Calculated properties

Compound, Case, Functional, Remark, Result
gas-phase reaction Mo(MeCp)(CO)(NO) + Si(NH2)4 → MoH(NHSi(NH2)3)(MeCp)(CO)(NO), second reactant: a molecular model of an amino group; surface modeled: silicon nitride, PBE0-D3(BJ)//ωB97X-D3(BJ), not checked against measurements, ΔH_r(T = 298 K) -67.1 kJ/mol
gas-phase protolysis Cu(Me-amd) + HCOOH → Cu(HCOO) + HMe-amd, "HMe-amd: N,N'-dimethylacetamidine, Me-amd: N,N'-dimethylacetamidinate", CCSD(T)//ωB97X-D3(BJ), the same calculation in ωB97M-V missed its lab check on transition metals' reaction enthalpies, ΔH_r(T = 298 K) -24.4 kJ/mol
gas-phase reaction SiF3(NEtMe) → SiHF3 + MeN=CHMe, -, CCSD(T)//PBE0-D3(BJ), not checked against measurements, 298 K reaction enthalpy 146.4 kJ/mol
gas-phase reaction Si(CH3)3(OCH3) + SiH3NHSiH3 → Si(CH3)3(N(SiH3)2) + CH3OH, second reactant: a molecular model of an imide bridge; surface modeled: silicon nitride, r2SCAN-D4//ωB97X-D3(BJ), not checked against measurements, ΔH_r(T = 298 K) 33.7 kJ/mol
gas-phase reaction TaF4(OiPr) → TaHF4 + Me2CO, -, ωB97M(2)//PBE0-D3(BJ), not checked against measurements, 298 K reaction enthalpy 220.1 kJ/mol
protonolysis reaction SiHCl3(g) + HI(g) → SiHCl2I(g) + HCl(g), -, CCSD(T)//ωB97X-D3(BJ), -, ΔH_r(T = 298 K) 18.2 kJ/mol
gas-phase reaction Pt(CH3)3Cp → Pt(CH3)Cp + C2H6, -, ωB97M(2)//PBE0-D3(BJ), not checked against measurements; a ground state's spin is unsure, ΔH_r(T = 298 K) 108.3 kJ/mol
gas-phase reaction Zn(nPr)2 → ZnH(nPr) + propene, -, PBE0-D3(BJ), not checked against measurements, 298 K reaction enthalpy 104.9 kJ/mol; ΔS_rxn at 298 K and 1 bar 175 J/(mol K)
the gas-phase reaction Mo(EtCp)(CO)2(NO) + H2 → MoH(CO)2(NO) + EtCpH, -, ωB97M(2)//PBE0-D3(BJ), not checked against measurements, 298 K reaction enthalpy 335.5 kJ/mol
homogeneous gas reaction in which MoO2Br2 and SiCl4 swap ligands to yield MoO2BrCl and SiBrCl3, -, PBE0-D3(BJ)//ωB97X-D3(BJ), not checked against measurements, ΔH_r(T = 298 K) 11.1 kJ/mol
gas-phase reaction In(OMe)3 + H2S → In(OMe)2(SH) + MeOH, -, r2SCAN-D4//PBE0-D3(BJ), not checked against measurements, 298 K reaction enthalpy -68.5 kJ/mol
the gas-phase reaction Si(CH3)3(OCH3) + Si(O)(OSiH3)3 → Si(CH2)(CH3)2(OCH3) + Si(OH)(OSiH3)3, "second reactant: a molecular model of a non-bridging oxygen, which is an Si-O radical; surface modeled: silica", r2SCAN-D4//ωB97X-D3(BJ), not checked against measurements, ΔH_r(T = 298 K) -85.4 kJ/mol